Calculated properties

Compound	Symmetry	Case	Theory	Remark	Result
In1 P1	F-43m, no. 216	Fe substituting for In at the (110) antiphase boundary, after sliding sideways from the ideal structure, charge 0	HSE06 on r2SCAN geometries	not checked against measurements; the reference site may not be converged; the guest's magnetic state differs between sites	segregation energy at the site closest to the fault plane (negative = bound) -0.112 eV; ΔE_seg at the r2SCAN-preferred site near the fault (not the lowest-energy site in the present method), negative if bound -0.019 eV
Sc in place of one Al atom in the top plane of the Al-terminated NiAl(100) surface	-	-	RPBE on rescaled rev-vdW-DF2 geometries	the same calculation in rev-vdW-DF2 missed its lab check on pure metals	E_segr from a like site at 5.7 Å depth to this site (negative if exothermic) -1.35 eV
H substituted for one Ti atom 0.2 Å below the TiN(100) surface	-	H sits at the side of the vacancy, whose formation is included	RPBE on rescaled rev-vdW-DF2 geometries	the same calculation in rev-vdW-DF2 missed its lab check on pure metals; reference state: run without spin, though it may be magnetic	E_segr from a like site at 4.2 Å depth to this site (negative if exothermic) -0.32 eV
S1 Zn1	F-43m, no. 216	He interstitial at the (111) intrinsic stacking fault, charge 0	PBEsol on r2SCAN geometries	not checked against measurements	E_seg at the most favorable fault site, negative for attraction to the fault -0.177 eV
AlN	F-43m	Ge on N's site at the intrinsic stacking fault on (111), charge -1	HSE06 on r2SCAN geometries (VASP)	not checked against measurements; uncertain by about 0.02 eV from the potential step across the fault	dopant segregation energy at the site closest to the fault plane, taken from the side of the polar fault with the lower dopant energy, negative values meaning segregation is favored 0.526 eV; dopant segregation energy at the most favorable site near the fault, taken from the side of the polar fault with the lower dopant energy, negative values meaning segregation is favored 0.094 eV
SiC	P63mc	interstitial Li at the stacking fault (4,1) on (0001), 4H polytype, Zhdanov numbers counted towards the Si face, charge +1	r2SCAN (VASP)	not checked against measurements; uncertain by about 0.005 eV from the potential step across the fault	E_seg to the most favorable site near the polar fault's center, referenced to the side where the guest is lower in energy (negative = binding) 0.011 eV
GaN	P63mc	Mn on Ga's site at the extrinsic stacking fault on (0001), charge -1	r²SCAN	not checked against measurements	dopant segregation energy at the site closest to the fault plane, taken from the side of the polar fault with the lower dopant energy, negative values meaning segregation is favored 0.157 eV; dopant segregation energy at the most favorable site near the fault, taken from the side of the polar fault with the lower dopant energy, negative values meaning segregation is favored 0.000 eV
single Ga_Sc defect 2.6 Å beneath the Sc-terminated ScSi(010) surface	-	axes c < a < b	RPBE on rescaled rev-vdW-DF2 geometries	the same calculation in rev-vdW-DF2 missed its lab check on pure metals; run without spin, though it may be magnetic; reference state: run without spin, though it may be magnetic	E_segr from a like site at 4.8 Å depth to this site (negative if exothermic) -0.09 eV
Zr	P63/mmc	interstitial F at the I2 stacking fault on (0001)	PBEsol on r2SCAN geometries	not checked against measurements	E_seg at the most favorable fault site, negative for attraction to the fault -0.114 eV
Nb	Im-3m, no. 229	Ru replacing Nb at the peak of the γ-surface path for a 1/2[1-11] displacement on (110)	PBEsol on r2SCAN geometries	not checked against measurements	segregation energy at the site closest to the fault plane (negative = bound) 0.309 eV; minimum segregation energy among sites near the fault, negative if attractive 0.019 eV
Cd1 Se1	P63mc, no. 186	Ga substituting for Cd at the I2 intrinsic stacking fault on (0001), charge +1	HSE06 on r2SCAN geometries (VASP)	not checked against measurements; uncertain by about 0.01 eV from the potential step across the fault	dopant segregation energy at the site closest to the fault plane, taken from the side of the polar fault with the lower dopant energy, negative values meaning segregation is favored 0.022 eV; dopant segregation energy at the most favorable site near the fault, taken from the side of the polar fault with the lower dopant energy, negative values meaning segregation is favored -0.005 eV
C in place of one Ti atom in the top plane of the Ti(0001) surface	-	C relaxes off the site	RPBE on rescaled rev-vdW-DF2 geometries	the same calculation in rev-vdW-DF2 missed its lab check on pure metals; magnetic, but relaxed without spin; reference state: metastable, as a structure with a displaced host atom lies over 1 eV lower	E_segr from a like site at 4.5 Å depth to this site (negative if exothermic) -1.46 eV
As1 Ga1	F-43m, no. 216	O substituting for As at the (110) antiphase boundary, after sliding sideways from the ideal structure, charge +1	PBEsol on rescaled r2SCAN geometries (VASP)	not checked against measurements; the reference site may not be converged; the charge may not stay on the guest	segregation energy at the site closest to the fault plane (negative = bound) -0.155 eV; minimum segregation energy among sites near the fault, negative if attractive -0.225 eV
Hf	P63/mmc, no. 194	(0001) intrinsic stacking fault of type I2 with an H interstitial	PBEsol on r2SCAN geometries	not checked against measurements	E_seg at the most favorable fault site, negative for attraction to the fault -0.292 eV
Ru	Fm-3m	Cd on Ru's site at the coherent twin boundary on (111)	RPBE on r2SCAN geometries	not checked against measurements; the reference site may not be converged	segregation energy at the site closest to the fault plane (negative = bound) 0.381 eV; minimum segregation energy among sites near the fault, negative if attractive -0.086 eV
Ag	Fm-3m, no. 225	zinc on a silver site at a coherent twin boundary (CTB) on (111)	r2SCAN (VASP)	not checked against measurements	segregation energy at the site closest to the fault plane (negative = bound) -0.011 eV
Ag in place of one Ti atom 0.2 Å below the Si/Ti-terminated Ti5Si3(0001) surface	-	-	rev-vdW-DF2	this method missed its lab check on pure metals; reference state: not fully relaxed	E_segr from a like site at 5.1 Å depth to this site (negative if exothermic) -1.28 eV
As1 B1	F-43m, no. 216	He interstitial at the (111) CTB, a rotation twin, charge 0	PBEsol on rescaled r2SCAN geometries (VASP)	not checked against measurements	E_seg at the most favorable fault site, negative for attraction to the fault -0.378 eV
substitutional H at a top-layer Si site of the Si-terminated IrSi(011) surface	-	axes b < a < c, H sits at the side of the vacancy, whose formation is included	RPBE on rescaled rev-vdW-DF2 geometries	the same calculation in rev-vdW-DF2 missed its lab check on pure metals; reference state: a whole plane shifted sideways, so it may depend on the slab's size	E_segr from a like site at 4.5 Å depth to this site (negative if exothermic) -1.11 eV
HfN	Fm-3m	Ru on Hf's site at the coherent twin boundary through the cations on (111)	PBEsol on r2SCAN geometries	not checked against measurements; the reference site may not be converged; a lower structure may be missing	segregation energy at the site closest to the fault plane (negative = bound) -0.426 eV
ZrN	Fm-3m	Mn on Zr's site at the coherent twin boundary through the cations on (111)	RPBE on r2SCAN geometries	not checked against measurements; the reference site may not be converged	segregation energy at the site closest to the fault plane (negative = bound) 0.340 eV; minimum segregation energy among sites near the fault, negative if attractive -0.008 eV
single Ir-for-Co substitution 0.1 Å under the mixed Co–Si termination of CoSi(100)	-	-	BEEF-vdW on rescaled rev-vdW-DF2 geometries	the same calculation in rev-vdW-DF2 missed its lab check on pure metals	E_segr from a like site at 4.3 Å depth to this site (negative if exothermic) -0.65 eV
Os	P63/mmc	Cu on Os's site at the I2 stacking fault on (0001)	RPBE on r2SCAN geometries	not checked against measurements; the reference site may not be converged	segregation energy at the site closest to the fault plane (negative = bound) -0.434 eV